O/Ni(111); r2SCAN (our DFT code, four layers); ΔE_ads(O, θ = 1/4 ML) -2.61 eV; adsorption energy of oxygen on increasing the coverage from 1/4 to 1/2 ML -1.65 eV; adsorption-induced work-function shift ΔΦ at θ = 1/4 ML 0.90 eV; wavenumber of the perpendicular mode of adsorbed O at 1/4 ML 512 cm-1
Σ5(210) grain boundary in Ir with O in hole 2 and F for its roomy atom and B for its tight atom, in a 2-fold cell; LDA (Quantum ESPRESSO, on a learned potential's structure); segregation energy per defect -0.932 eV; E_GB 0.528 J/m²
a Σ3(111) grain boundary in Mo with S for its tight atom; PET-MAD (a learned potential); segregation energy per defect -2.35 eV; excess volume per unit grain boundary area 0.886 Å
Li diffusion step along the Si⁰–Si³⁺–O linkage for entry 22 (Si–Si = 2.42 Å, Si–O–Si = 142°) of thick Si(001)/SiO2 interface model H; HSE06 hybrid DFT; site energy difference (final site minus initial site) -0.199 eV; energy barrier for the hop 0.267 eV
Ga for Si in plane 3 (site 1, with 3 Ge and 1 Si as neighbours) at a contact of amorphous Ti0.50(Si,Ge)0.50 on Si0.5Ge0.5, sample 4; r2SCAN meta-GGA; dopant-induced volume change ΔV -1.43 Å3; energy left over after taking out the dopant atom 0.00063 eV; absolute residual ΔV after dopant removal 0.52 Å3
N hopping along O-Si⁴⁺-S(for O) in amorphous SiO2, model A (around 79: Si-O-Si 137° and 138°) at -3.0% strain; r2SCAN (CP2K, on a learned potential's structure); site energy difference (final site minus initial site) -1.96 eV; energy barrier for the hop 1.52 eV
oxygen on Cu(111) at +8% strain; r2SCAN (VASP); ΔE_ads(O, θ = 1/4 ML) -1.96 eV; adsorption energy of oxygen on increasing the coverage from 1/4 to 1/2 ML -1.03 eV; energy of adsorption of additional oxygen from 1/2 up to 1 monolayer coverage 0.276 eV; adsorption-induced work-function shift ΔΦ at θ = 1/4 ML 0.71 eV; wavenumber of the perpendicular mode of adsorbed O at 1/4 ML 405 cm-1
Sb_Si in the film at the a-Ti0.50Si0.50/Si interface (sample 10, site 1, neighbors: 1 Ti, 3 Si); r2SCAN meta-GGA; dopant-induced volume change ΔV 4.31 Å3; energy left over after taking out the dopant atom 0.00072 eV; absolute residual ΔV after dopant removal 0.014 Å3
Ru (10-13) GB with C_i (site 1) + O_Ru (tight site); r2SCAN (our DFT code, on a learned potential's structure); grain boundary specific resistivity 0.6127 fΩ m²
(10-12) grain boundary in Ru, second form, with S in hole 1 and O in hole 3 and S for its tight atom; r2SCAN (CP2K, on a learned potential's structure); grain boundary specific resistivity 0.7586 fΩ m²
O adsorbed on monolayer Pt on Ir(111) after exposure to 30 L of O2 at 400 K; kinetic Monte Carlo on BEEF-vdW (Quantum ESPRESSO); coverage of adsorbed oxygen 0.00 ML
a Σ5 twist (100) grain boundary in Cu, second form, with S for its tight atom; PET-MAD (a learned potential); segregation energy per defect -0.599 eV; E_GB 0.755 J/m²; excess volume per unit grain boundary area 0.848 Å